Computed values

| compound | method | out-of-plane interlayer stiffness [GPa/nm] | shear-mode force constant per unit area [GPa/nm] | vertical distance between the layers' facing surface atoms [Å] |
|---|---|---|---|---|
| bilayer ZrTe3 | r2SCAN+rVV10 | 53.7 | 13.7 | 3.31 |